DFT results

At the RPBE level, diffusion of the interstitial B along the Σ5 (310)[001] symmetric tilt grain boundary in fluorite NiSi2 (remark: not checked against measurements) shows a migration energy along [001] of 1.62 eV.

According to DD-r²SCAN, As on Ga's site in zinc-blende GaP (F-43m) (in its lowest form at each charge) (remark: not checked against measurements) has a principal value of the isotropic elastic dipole tensor, P, for q = +1 and E_F = E_VBM (positive = expansive) of 3.6 eV.

At the DFT-PBEsol level, Au at the Σ3 (112)[11̄0] symmetric tilt grain boundary of bcc Mo (areal solute density 1/0.73 nm⁻²) (remark: only its sign in r2SCAN was checked against measurements) shows a Δ(2γ_int) per solute atom in the Rice-Wang model, solute in the as-cleaved position (negative = embrittling) of -1.27 eV.

At the harmonic transition-state theory on r²SCAN+rVV10//rev-vdW-DF2 level, the surface reaction Al(N(CH₃)₂)3(ads) + RuCl₄(ads) → Al(N(CH₃)₂)3Cl(ads) + RuCl₃(ads) on Al/Ru-terminated RuAl(110) (remark: the same calculation in rev-vdW-DF2 missed its lab check on barriers; the slab's lower magnetic state isn't used; further bonds break past the saddle) shows a log10 k_fwd (s⁻¹ per site, unit coverages) at 200 °C of 0.5, a log10 k_fwd (s⁻¹ per site, unit coverages) at 300 °C of 2.9, a log10 k_fwd (s⁻¹ per site, unit coverages) at 400 °C of 4.5 and a log10 of the reverse rate constant in s⁻¹ at 300 °C, per site at unit coverages of 8.5.

According to r²SCAN ΔSCF on HSE06 geometries, an O atom (bonded to 1 H at 1.00 Å and 1 Si at 1.61 Å with an angle of 112°; bonded to the added H; 2.0 Å into the amorphous SiO2 from the interface) at interstitial H (charge -1; 1.2 Å into the amorphous SiO2 from the interface) in a stack of SiO₂/4H-SiC(11̄00) (remark: atoms' shifts narrowly missed their lab check; one small model of the interface; its carriers may lie in a trap of the stack's own; the H stays a proton, with its electrons on the stack's own atoms) has an O 1s core-level shift relative to the same atom in the defect-free structure of -1.62 eV.

At the RPBE at r²SCAN's lattice level, the C self-interstitial in diamond (C) (charge -1, D2 but nearly D2d symmetry, local vibrational mode: the 2nd highest of 2) shows a harmonic frequency ω of 1575 cm-1.

At the r²SCAN+rVV10 level, wurtzite-structure GaN containing 25 at.% beryllium and 25 at.% zirconium relative to total cations (fully relaxed, one Ga₂₄Be₁₂Zr₁₂N₄₈ SQS, uniform switching through the layered hexagonal (P6_3/mmc) structure) (remark: this method missed its lab check; real films switch at far lower fields) shows a theoretical intrinsic coercivity from the steepest slope of the polarization-reversal path, forward of 23.6 MV/cm and an E_c,int from the path's maximum slope, backward direction of 20.2 MV/cm.

At the ωB97M-V/SMD//B3LYP-D4 level, Al-N bond breaking by HF(aq) plus H₃O⁺(aq) in AlN modeled as an Al(NH₂)₂(NH₃)-NHAl(NH₂)₂(NH₃) cluster (explicit solvation by 3 extra waters, 1 molar etchant in preassociated form, bond from metal to entering group formed first) (remark: this method missed its lab check; the metal has fewer neighbors than in many solids, so may react far more easily than its film; the metal may hold too few waters; ωB97M-V's barriers on metals are below measured ones; forms with a further bridge, which can be much lower, were left out) shows a contribution of the gas-phase electronic energy to Δ‡G at T = 25 °C of 55.2 kJ/mol, an implicit solvation term in ΔG‡ (25 °C) of 24.8 kJ/mol, a vibrational zero-point term in the activation Gibbs energy at T = 25 °C of -7.8 kJ/mol, a thermal enthalpy component of the free energy barrier at 25 °C of 0.0 kJ/mol and a contribution of the entropy of activation to ΔG‡ at 25 °C (−TΔS‡) of 0.9 kJ/mol.

According to DFT-HSE06, the S-vacancy pair (S_Si–V_Si) in 4H-SiC (at the global minimum of its migration energy profile) (remark: a rival form or path lies close; the supercell may bias an open shell's anisotropy; not checked against measurements) has a lowest of the three principal elastic dipole components, charge +1, Fermi level pinned to the VBM (positive = lattice dilation) of -32.5 eV, an elastic dipole tensor, middle principal component, q = +1, E_F at VBM, positive if the defect expands the lattice of -8.5 eV and a largest eigenvalue of the defect force-dipole tensor at charge +1, with the Fermi level at the valence band edge (positive when the defect expands the lattice) of 0.0 eV.

According to DD-PBE0 on HSE06 geometries, Ca on Al's site next to Y on Al's site in wurtzite AlN (P63mc) (charge +1, spin 1, about Cs symmetry, nucleus: Al with 4 N at 1.85 to 1.90 Å, 1.9 Å from the atom with the most spin, mean of 2 alike) (remark: the isotropic part lacks core polarization) has an isotropic ²⁷Al HFCC of -14.0 MHz and an axial part b of the aluminum-27 hyperfine interaction (A∥ = A_iso + 2b) of 0.38 MHz.

At the DD-PBE0 on HSE06 geometries level, the As-Be pair (As_Ga–Be_Ga) in zinc-blende GaAs (charge 0, spin 1/2, about Cs symmetry, nucleus: Ga with 4 As at 2.45 to 2.46 Å, 14.16 Å from the atom with the most spin) (remark: the isotropic part lacks core polarization) shows an isotropic hf interaction constant a of ⁶⁹Ga of 36.6 MHz and a Ga-69 dipolar hyperfine constant A_dip (A∥ = A_iso + 2A_dip) of -0.51 MHz.

At the PBEsol on HSE06 geometries level, the Sn-Zr pair (Sn_Hf–Zr_Hf) in m-HfO₂ (q = -1, S = 1/2, approximately C1 symmetry) (remark: this charge is never the stable one) shows a total net spin on hafnium atoms of 0.10 electrons, a total net spin on oxygen atoms of 0.52 electrons, a total net spin on tin atoms of 0.35 electrons and a total net spin on zirconium atoms of 0.02 electrons.